Computed values

mBEEF predicts that a neutral F vacancy (V$_{F}$) (4-fold site) in Li$_{2}$RbF$_{3}$ in I4/mmm (30-atom cell, from the pure elements) (remark: doubtful: it includes the strain energy of another functional's geometry) has a defect formation energy of 7.2 eV.
r2SCAN meta-GGA predicts that a neutral Al vacancy (V$_{Al}$) (next to 2 As and 2 P) in AlGa$_{2}$P$_{2}$As in Pmm2 (24-atom cell, from the pure elements) has a defect formation energy of 4.7 eV.
r2SCAN+SOC gives a neutral Nb vacancy (V$_{Nb}$) in Ir$_{2}$WNb in Pmmm (32-atom cell, from the pure elements) (remark: doubtful: it includes the strain energy of another functional's geometry) a defect formation energy of 3.6 eV.
HSE06 hybrid DFT predicts that a neutral N vacancy (V$_{N}$) in NbTa$_{5}$N$_{3}$ in R3 (36-atom cell, from the pure elements) (remark: doubtful: it includes the strain energy of another functional's geometry) has a defect formation energy of 2.2 eV.
HSE06 hybrid DFT gives a neutral As vacancy (V$_{As}$) in Ti$_{5}$As$_{3}$ in P6$_{3}$/mcm (32-atom cell, Ti-rich) (remark: doubtful: it includes the strain energy of another functional's geometry) a defect formation energy of 1.1 eV.
r2SCAN+SOC predicts that a neutral Y vacancy (V$_{Y}$) (next to 1 As, 2 P and 3 Se) in Y$_{4}$AsPSe$_{2}$ in P2/m (32-atom cell, from the pure elements) (remark: doubtful: it includes the strain energy of another functional's geometry) has a defect formation energy of 2.8 eV.
rev-vdW-DF2 gives a neutral Zr vacancy (V$_{Zr}$) in Ti$_{3}$ZrC$_{2}$S$_{2}$ in P3m1 (32-atom cell, from the pure elements) (remark: doubtful: it includes the strain energy of another functional's geometry) a defect formation energy of 4.7 eV.
r2SCAN+SOC gives a neutral As-on-Sn antisite (As$_{Sn}$) (site 3 of 3) in Sn$_{4}$Au$_{3}$Ba$_{2}$As in P$\bar{4}$m2 (30-atom cell, from the pure elements) (remark: doubtful: it includes the strain energy of another functional's geometry) a defect formation energy of 0.3 eV.
BLYP gives neutral interstitial O (O$_{i}$) in GeSi$_{5}$ in P$\bar{6}$m2 (48-atom cell, Si-rich) (remark: doubtful: it includes the strain energy of another functional's geometry) a defect formation energy of -2.0 eV.
HSE06 hybrid DFT predicts that a neutral Zn vacancy (V$_{Zn}$) (5-fold site) in SnIn$_{4}$Zn$_{3}$Ba$_{2}$ in P$\bar{4}$m2 (30-atom cell, from the pure elements) (remark: doubtful: it includes the strain energy of another functional's geometry) has a defect formation energy of 0.5 eV.
DFT-LDA gives a neutral Bi-on-Sn antisite (Bi$_{Sn}$) in BiSn$_{2}$Ba$_{3}$O$_{9}$ in P$\bar{3}$m1 (30-atom cell, from the pure elements) (remark: doubtful: it includes the strain energy of another functional's geometry) a defect formation energy of 2.4 eV.
r2SCAN+rVV10 gives the point defect La_Bi (q = 0) (site 1 of 2) in LaBi2AlO6 in #146 (30-atom cell, from the pure elements) a defect formation energy of -5.8 eV.